First-principles data

We ran r²SCAN on HSE06 geometries on a fluorine–hydrogen defect pair (F_O–H_i) in baddeleyite-type HfO2 (charge -1, spin 1/2, on the O site with 3 Hf at a mean 2.08 Å, about C1 symmetry, nucleus: O with 4 Hf at 2.12 to 2.28 Å, 2.12 Å from the atom with the most spin) (remark: this charge is never the stable one) and found that its ¹⁷O quadrupolar coupling constant CQ is 0.52 MHz and its site spin magnetisation (Voronoi-cell integration) is 0.078 electrons.
We ran r²SCAN on HSE06 geometries on a vacancy of O next to a vacancy of O in α-quartz SiO2 in P3221 (charge -1, spin 1/2, about C2 symmetry, nucleus: O with 2 Si at 1.61 Å, 3.67 Å from the atom with the most spin, mean of 2 alike) and found that its ¹⁷O quadrupolar coupling constant CQ is -5.34 MHz and its site spin magnetisation (Voronoi-cell integration) is 0.016 electrons.
When a carbon–nitrogen defect pair (C_O–N_O) in α-Al2O3 in R-3c, rhombohedral (charge +1, spin 1, about C1 symmetry, nucleus: O with 4 Al at 1.84 to 2.00 Å, 2.74 Å from the atom with the most spin) is calculated with r²SCAN on HSE06 geometries (remark: the ground state is unsure), the ¹⁷O quadrupolar coupling constant CQ is 2.28 MHz and the site spin magnetisation (Voronoi-cell integration) is 0.036 electrons.
When P on O's site in MgO in Fm-3m (charge +1, spin 1, about D3d symmetry, nucleus: O with 6 Mg at 2.10 to 2.16 Å, 2.96 Å from the atom with the most spin, mean of 6 alike) is calculated with r²SCAN on HSE06 geometries, the ¹⁷O quadrupolar coupling constant CQ is 0.96 MHz and the site spin magnetisation (Voronoi-cell integration) is 0.081 electrons.